Computed values

Compound; Case; Functional; Remark; Thermodynamic charge-state transition energy (0/-1) measured from the valence band top of 4H-SiC [eV]; E_C − ε(0/-1) of 4H-SiC [eV]; Trap energy E_T − E_V for the 0/-1 transition, with respect to the a-SiO2 valence band [eV]; Trap level (0/-1) below E_C of a-SiO2 [eV]
H interstitial near the interface of SiO2 on the (0001) and (000-1) faces of 4H-SiC, model 3; 3.1 Å into the amorphous SiO2 from interface 1, the Si face, (0001), of 4H-SiC against SiO2, bonded to 1 O at charge +1, bonded to 1 Si at charge -1; HSE06; "one site in one model; a metastable level; its rebonding leaves an atom further out short of a bond; the defect moves or rebonds away from this site; this method missed its lab check"; 1.85; 1.29; 4.46; 3.01